Simulation summary

ωB97X-D3(BJ) run on gaseous WF4(OH)⁻, triplet, anion of: tetrafluoro(hydroxo)tungsten (remark: a ground state's spin is unsure) finished: q_Hirshfeld(W) = 0.55 e, lowest Hirshfeld partial charge on any F atom = -0.39 e, maximum F partial atomic charge (Hirshfeld) = -0.29 e, Hirshfeld charge on the OH ligand = -0.22 e, W Hirshfeld spin population = 1.64, lowest Hirshfeld spin population among the fluorine atoms = 0.06
ωB97X-D3(BJ) run on gaseous WH2F2, name: difluorodihydridotungsten (remark: a ground state's spin is unsure) finished: q_Hirshfeld(W) = 0.62 e, Hirshfeld (stockholder) charge of each H atom = -0.10 e, Hirshfeld (stockholder) charge of each F atom = -0.21 e, W Hirshfeld spin population = 1.77, Hirshfeld spin population ρ_spin of each H = 0.03, Hirshfeld spin population ρ_spin of each F = 0.09
ωB97X-D3(BJ) run on gaseous W(O)Me2, name: dimethyloxotungsten (remark: a ground state's spin is unsure) finished: q_Hirshfeld(W) = 0.65 e, q_Hirshfeld(O) = -0.34 e, Hirshfeld charge per methyl ligand = -0.15 e, W Hirshfeld spin population = 1.90, O Hirshfeld spin population = -0.03, Hirshfeld spin population per CH3 ligand = 0.07
ωB97X-D3(BJ) run on gaseous WCl5(OEt), name: pentachloro(ethoxo)tungsten finished: q_Hirshfeld(W) = 0.62 e, lowest Hirshfeld partial charge on any Cl atom = -0.15 e, maximum Cl partial atomic charge (Hirshfeld) = -0.14 e, sum of Hirshfeld atomic charges over the ethoxo ligand = 0.06 e
ωB97X-D3(BJ) run on gaseous W(OMe)4, name: tetramethoxotungsten finished: q_Hirshfeld(W) = 0.49 e, lowest Hirshfeld charge on a single methoxo ligand = -0.14 e, most positive Hirshfeld (stockholder) charge on a coordinated methoxy group = -0.11 e
ωB97X-D3(BJ) run on gaseous WOCl4(OH2), name: aquatetrachlorooxotungsten finished: q_Hirshfeld(W) = 0.64 e, Hirshfeld (stockholder) charge of the terminal O directly attached to the central W = -0.23 e, lowest Hirshfeld partial charge on any Cl atom = -0.17 e, maximum Cl partial atomic charge (Hirshfeld) = -0.13 e, Hirshfeld charge on the aqua ligand = 0.19 e
ωB97X-D3(BJ) run on gaseous WCp(NO)⁺, doublet, cation of: (cyclopentadienyl)(nitrosyl)tungsten finished: q_Hirshfeld(W) = 0.66 e, Hirshfeld partial charge on the cyclopentadienyl (Cp) ligand = 0.40 e, Hirshfeld charge on the nitrosyl ligand = -0.07 e, W Hirshfeld spin population = 1.51, Hirshfeld spin on Cp = 0.18, Hirshfeld spin population on the nitrosyl ligand = -0.69
ωB97X-D3(BJ) run on gaseous WPhF5⁻, doublet, anion of: pentafluoro(phenyl)tungsten finished: q_Hirshfeld(W) = 0.69 e, Hirshfeld charge on the phenyl ligand = -0.39 e, lowest Hirshfeld partial charge on any F atom = -0.33 e, maximum F partial atomic charge (Hirshfeld) = -0.21 e, W Hirshfeld spin population = 0.79, Hirshfeld spin population on the phenyl ligand = 0.04
ωB97X-D3(BJ) run on gaseous W(OH)2⁻, quartet, anion of: dihydroxotungsten finished: q_Hirshfeld(W) = -0.32 e, Hirshfeld charge on each OH ligand = -0.34 e, W Hirshfeld spin population = 2.88, Hirshfeld spin population per hydroxo ligand = 0.06
ωB97X-D3(BJ) run on gaseous WO2F⁺, singlet, cation of: fluorodioxotungsten finished: q_Hirshfeld(W) = 1.42 e, Hirshfeld (stockholder) charge of each O atom = -0.17 e, q_Hirshfeld(F) = -0.09 e
ωB97X-D3(BJ) run on gaseous WF3Cl⁺, doublet, cation of: chlorotrifluorotungsten finished: q_Hirshfeld(W) = 1.10 e, Hirshfeld (stockholder) charge of each F atom = -0.08 e, q_Hirshfeld(Cl) = 0.13 e, W Hirshfeld spin population = 0.77, Hirshfeld spin population ρ_spin of each F = 0.04, Cl Hirshfeld spin population = 0.09
ωB97X-D3(BJ) run on gaseous WF2Cl4, name: tetrachlorodifluorotungsten finished: q_Hirshfeld(W) = 0.70 e, Hirshfeld (stockholder) charge of each F atom = -0.16 e, Hirshfeld (stockholder) charge of each Cl atom = -0.09 e
ωB97X-D3(BJ) run on gaseous WF2Cl2, name: dichlorodifluorotungsten finished: q_Hirshfeld(W) = 0.69 e, Hirshfeld (stockholder) charge of each F atom = -0.20 e, Hirshfeld (stockholder) charge of each Cl atom = -0.14 e, W Hirshfeld spin population = 1.53, Hirshfeld spin population ρ_spin of each F = 0.09, Hirshfeld spin population ρ_spin of each Cl = 0.14
ωB97X-D3(BJ) run on gaseous WF4(OH), name: tetrafluoro(hydroxo)tungsten finished: q_Hirshfeld(W) = 0.90 e, lowest Hirshfeld partial charge on any F atom = -0.26 e, maximum F partial atomic charge (Hirshfeld) = -0.17 e, Hirshfeld charge on the OH ligand = -0.07 e, W Hirshfeld spin population = 0.78, lowest Hirshfeld spin population among the fluorine atoms = 0.01